Simulation summary

With hybrid DFT (HSE06), we obtain for the (010) surface of Mg2STe (Cm) (6.5 Å film) an E_vac − E_VBM of 6.15 eV.
With HSE06@PBE, we obtain for the (001) surface plane of KNaTe (potassium sodium telluride) (Pnma) (4.7 Å film) an E_vac − E_VBM of 3.69 eV.
Calculations on a sheet of HfZr2TiS8 with DFT (r2SCAN) yield an E_vac − E_VBM of 6.63 eV.
With BLYP, we obtain for a sheet of MoW2S3Se3 (remark: doubtful) an E_vac − E_VBM of 5.57 eV.
Calculations on the (0001) surface of α-quartz GeO2 (P3221) (19.0 Å film) with DFT-PBE yield an E_vac − E_VBM of 8.37 eV.
With r2SCAN+D3(BJ)-ATM, we obtain for a (100)-oriented α-magnesium hydride surface (20.1 Å film) an E_vac − E_VBM of 6.38 eV.
With hybrid DFT (HSE06), we obtain for the (100) surface of Pb2SSe (Pmn21) (8.6 Å film) an E_vac − E_VBM of 4.87 eV.
Calculations on a neutral Te vacancy (V_Te) (next to 2 Bi and 1 Sb) in a sheet of BiSbSeTe2 (20-atom cell) with rVV10 (remark: doubtful) yield an E_vac − E_VBM of 4.84 eV.
Calculations on a (010)-oriented SnGeO4 surface (P21212) (5.1 Å film) with PBE+D3(BJ) yield an E_vac − E_VBM of 7.20 eV.
With DFT-PBEsol, we obtain for the (11-20) surface plane of In2GaAlN4 (indium gallium aluminum nitride) (R3m) (8.3 Å film) an E_vac − E_VBM of 5.20 eV.
Calculations on a (110)-oriented fluorite cadmium fluoride surface (Fm-3m) (9.4 Å film) with HSE06@PBE yield an E_vac − E_VBM of 8.92 eV. Experiment gives CdF2 (Fm-3m) an ionisation energy of 11.7 eV (photoemission threshold, Ar-sputtered and annealed surface, UPS).
Calculations on a sheet of lead iodide (PbI2) (P63mc) (1 layer) with PBEsol+D3(BJ) yield an E_vac − E_VBM of 6.35 eV.
Calculations on a (11-20)-oriented Zn2SSe surface (R3m) (5.8 Å film) with HSE06@PBE yield an E_vac − E_VBM of 6.55 eV.
Calculations on the (0001) surface of alpha-quartz SiO2 (P3121) (9.1 Å film) with DFT-PBE yield an E_vac − E_VBM of 8.10 eV. Measurements on SiO2 (amorphous) find an ionisation energy of 9.4 eV.
With DFT (LDA), we obtain for a sheet of In3GaSe4 (indium gallium selenide) (Pm) (2 layers) (remark: doubtful) an E_vac − E_VBM of 5.92 eV.
With DFT-PBE, we obtain for a (100)-oriented CsLiTeO4 surface (I-4) (9.1 Å film) an E_vac − E_VBM of 6.76 eV.
With PBE+D3, we obtain for the (101) surface plane of cadmium indium selenide (CdIn2Se4) (I-42m) (10.4 Å film) an E_vac − E_VBM of 5.68 eV.
Calculations on a sheet of 1T-SnSSe (4 layers) with PBE+D3(BJ) (remark: doubtful) yield an E_vac − E_VBM of 6.35 eV.
With DFT (r2SCAN), we obtain for the (001) surface plane of Mg3Zn2O5 (magnesium zinc oxide) (Immm) (22.7 Å film) an E_vac − E_VBM of 5.93 eV.
With DFT (r2SCAN), we obtain for a sheet of InAlSe2 (remark: doubtful) an E_vac − E_VBM of 6.46 eV.
Calculations on the (11-20) surface plane of ScInAl2N4 (scandium indium aluminum nitride) (R-3m) (6.2 Å film) with LAK yield an E_vac − E_VBM of 4.69 eV.
With DFT-PBEsol, we obtain for the (10-10) surface of In6As3SbP2 (P31m) (19.3 Å film) an E_vac − E_VBM of 4.88 eV.
Calculations on a sheet of δ-gallium selenide (1 layer) with r2SCAN+D3(BJ) yield an E_vac − E_VBM of 6.06 eV. In the lab, GaSe (phase not stated) shows an ionisation energy of 5.4 eV.
With HSE06@PBE, we obtain for a (100)-oriented Ge4S3Se5 surface (C2) (10.2 Å film) an E_vac − E_VBM of 6.24 eV.